crystal & symmetry & system & theory & remark & result \\
\hline
monoclinic Ga$_6$P$_4$SbAs & Pm, #6 & -3.6% (001) biaxial strain, out-of-plane dimension fixed & GFN1-xTB (tight binding) & - & elastic strain energy 33.48 meV/atom; mean in-plane normal stress in the tension-positive convention -6.877 GPa \\
Zr3C & R-3c & on the lattice of Zr3O & LDA & - & total density of states (TDOS) at E$_F$ 0.868 states/eV per atom \\
tetragonal PbGeC$_2$ & P$\bar{4}$m2, #115 & lattice parameters set to PbSiC$_2$ values & HSE06+D3(BJ) & - & theoretical E$_{gap}$ 1.81 eV \\
zinc-blende Sn$_{0.5}$Ge$_{0.5}$ & - & external pressure of 4 GPa & GFN1-xTB (tight binding) & without LO-TO splitting & highest Γ-point phonon frequency 251 cm-1 \\
TiS$_2$ & - & 2D slab & PBE & - & electron affinity 5.72 eV \\
tetragonal IrPt$_3$Si$_4$ & I4mm, #107 & - & PBE & - & average DOS within approximately ±0.2 eV of the Fermi level 0.160 states/eV per atom \\
tetragonal Mn$_6$ZnAlC$_2$ & P4/mmm, #123 & - & PBEsol & - & magnetization M 0.94 μB/atom \\
tetragonal LiBiTa$_2$N$_4$ & I$\bar{4}$m2, #119 & - & PET-MAD-S 1.6 (machine-learned potential) & without LO-TO splitting & highest Γ-point phonon frequency 562 cm-1 \\